formula, symmetry, case, method, result
strontium molybdenum oxide Sr3MoO6, "R-3, rhombohedral", -, HSE06 hybrid DFT, theoretical least direct gap 3.92 eV
intermetallic Nb2CuAl3, "R-3m, rhombohedral", -, r2SCAN meta-GGA, magnetic moment 0.00 μB per atom
bismuth selenide Bi3Se2, "R-3m, rhombohedral", (01-12) slab, r2SCAN+rVV10, work function 4.07 eV
TlPm4Te3, Cmmm, -, r2SCAN+rVV10, elongation of the equilibrium shape 1.05; flatness of the equilibrium shape 1.004; mean surface energy of the equilibrium shape 0.70 J/m²; formation energy of a 5 nm particle -1.231 eV per atom; sphericity of the equilibrium shape 0.81